compound & symmetry & system & method & remark & E_form [eV] \\
\hline
GaGe2Sb & I-42d & neutral Li interstitial, 32-atom cell, from the pure elements & r2SCAN+SOC & doubtful: it includes the strain energy of another functional's geometry & 0.01 \\